Calculated properties

DFT-LDA gives Ba6MgZnO8 (barium magnesium zinc oxide) in R32, #155 (remark: doubtful: it includes the strain energy of another functional's geometry) an energy of mixing from Ba3ZnO4 and Ba3MgO4 in the R-3c structure of 0.186 meV/atom.